{"formula": "NiPtAl2", "sg": "P4/mmm, #123", "case": "+1.6% axial strain in the [001] direction", "xc": "r2SCAN", "lattice constant a [Å]": 4.029, "lattice constant c [Å]": 3.258, "density [g/cm³]": 9.659, "mean distance to the nearest neighbour [Å]": 2.591, "shortest distance from Pt to its first shell of neighbours [Å]": 2.591, "longest distance from Pt to its first shell of neighbours [Å]": 3.258}